Simulation summary

trirutile CoTa2O6, (1 1 0) face, top layer 2 O, then O, from the bulk band edges by r²SCAN+U -> VBM depth below vacuum 7.6 eV
BaTe2 (space group Pnma, no. 62), (2 1 0) face, top layer Ba, then 2 Te, from the bulk band edges by r²SCAN+rVV10 -> VBM depth below vacuum 4.2 eV